According to r2SCAN with HSE06 band edges, N on O's site in Ruddlesden-Popper Ba2ZrO4 (I4/mmm) (site 4c at 0 0.5 0) (remark: further charges may be stable) has a transition level ε(3+/2+) measured from the VBM of 1.08 eV, a transition level ε(3+/2+) measured down from the CBM of 3.52 eV, a transition level ε(2+/0) measured from the VBM of 1.47 eV, a transition level ε(2+/0) measured down from the CBM of 3.13 eV, a transition level ε(0/-) measured from the VBM of 1.87 eV and a transition level ε(0/-) measured down from the CBM of 2.73 eV.
According to HSE06 hybrid DFT, Zn$_{\mathrm{Ga}}$ in monoclinic gallium(III) selenide (4a site at (0, 0.09, 0)) (remark: further charges may be stable) has a transition level ε(0/-) measured from the VBM of 0.33 eV and a transition level ε(0/-) measured down from the CBM of 1.78 eV.
According to r2SCAN meta-GGA, the O$_{\mathrm{i}}$–Zr$_{\mathrm{La}}$ pair in hexagonal lanthanum oxide (remark: the host may rearrange around Zr_La–O_i(-3)) has a transition level ε(-/3-) measured from the VBM of 4.34 eV.
According to r2SCAN with HSE06 band edges, K vacancy in KHfS2F (P21/m) (in the growth that favours it most) (remark: further charges may be stable) has a formation energy with the Fermi level at midgap of 0.68 eV.
According to r2SCAN with HSE06 band edges, Va$_{\mathrm{Ag}}$ in LaAgOTe (#129) (in the growth regime where the defect forms most readily) has a defect formation energy at the valence band maximum (q = 0) of 0.60 eV and a defect formation energy at the valence band maximum (q = -1) of 0.62 eV.
According to r2SCAN+rVV10, CsCd$_4$As$_3$ (102) (#123) (top layer Cd, then Cd and As, from the bulk band edges) has an ionization potential of 4.0 eV.
At the r2SCAN+rVV10 with HSE06 band edges level, Cl$_{\mathrm{S}}$ in gallium(II) sulfide (#187) (crystallographic position 2i, (x, y, z) = (2/3, 1/3, 0.15)) shows a number of unpaired spins in charge state +1 of 0.00, a number of unpaired spins in charge state 0 of 1 and a number of unpaired spins in charge state -1 of 0.00.
At the r2SCAN with HSE06 band edges level, the point defect v_Si in hexagonal BaHfSi3O9 (No. 188) (in the growth that favours it most) shows a defect formation energy at the valence band maximum (q = -4) of 19.51 eV.